| crystal | space group | case | theory | result | experimental value |
|---|---|---|---|---|---|
| aluminum tin telluride (AlSnTe$_{3}$) | P-31m | (0001) biaxial strain, ε = -2% | rVV10 | softest optical mode frequency at q = 0 (negative if unstable) 18.48 1/cm | - |
| aluminum selenide (Al$_{2}$Se$_{3}$) | P3m1 | - | r²SCAN+D3(BJ) | calculated direct band gap 2.293 eV | Al2Se3 (wurtzite, P63mc): band gap = 3.1 eV (298 K) |